Calculated properties

alpha-Ga2O3 (space group R-3c), Zn at the Ga position (Zn_Ga), atoms exchanged with reservoirs of the pure elements; rev-vdW-DF2 with HSE06 band edges (remark: not checked against measurements); formation energy ΔE_f with the Fermi level at the center of the bandgap 2.19 eV; lowest-formation-energy charge state at midgap -1 e
ordered Ge0.25Si0.75 (space group P-4m2), Ti at the Si position (Ti_Si), at the 2g position of the ordered alloy, a site surrounded by 2 Si and 2 Ge atoms at 2.38 Å on average, with chemical potentials set to their elemental values; r2SCAN with HSE06 band edges (remark: not checked against measurements); formation energy ΔE_f with the Fermi level at the center of the bandgap 1.78 eV; lowest-formation-energy charge state at midgap 0.00 e